According to DFT-LDA, NbVFe in P4/mmm (superlattice period 1 + 1) has a K_MCA (> 0 for an easy axis) of -0.008 MJ/m³, a μ_orb of the most magnetic element of 0.010 μB, a Poisson's ratio (Voigt–Reuss–Hill average) of 0.389, an aggregate compressional wave velocity VP of 5.999 km/s, a polycrystalline transverse sound velocity of 2.555 km/s and an elastic Debye temperature θD of 363.9 K.